According to r²SCAN, hexagonal Fe7C3 has a largest atomic moment of 2.41 μB, a magnetisation of 1.90 T, a size of the spin polarisation at Fermi level of 51 % and a lead of parallel spins over the best other order of 58 meV per magnetic atom.
According to r²SCAN, UFe2B6 in Immm (remark: the magnetic order is undecided) has a net magnetic moment of 0.00 μB per atom.
According to r²SCAN, LiSb3O4Br2 in Amm2 has a density of 5.61 g/cm³, an energy above competing phases of 20 meV/atom and a cohesive energy of 3.71 eV/atom.
At the PBE level, CaY2Se4 in I-42d shows a volume of 24.1 Å³ per atom.
At the PBE level, Cu3FeS8 in P2/m shows a volume of 16.0 Å³ per atom.
According to r²SCAN+U+rVV10, CuVBr4 in P2/c has a formation energy of -0.77 eV per atom.
According to HSE06, CdPtF6 in R-3 has a calculated band gap of 4.53 eV.
At the HSE06 level, Nb3TeBr4Cl3 in P3m1 shows a calculated band gap of 1.59 eV.